hydroxylated wurtzite ZnO(0001) (5.6 bridging OH/nm²), surface Zn atom (bonded to 3 O; 1.5 Å below the adsorbate-free surface's top heavy atom) beside intact adsorbed Si2H6, adsorbed at a surface density of 0.92 × 10¹⁴ per cm²
functional: PBEsol ΔSCF on r2SCAN+rVV10 geometries
remark: its lab check passed, but had no case like this; the slab has an unscreened polarization field; the slab's own field lowers the top's lines by roughly 0.2 eV against the substrate's; its calibration, in a metal, may not carry over; at best metastable, as a reacted form is lower; a bond of the surface opens
Zn 2p3/2 binding energy (referenced to the vacuum level of the adsorbate-free surface, calibrated to one measured line): 1024.53 eV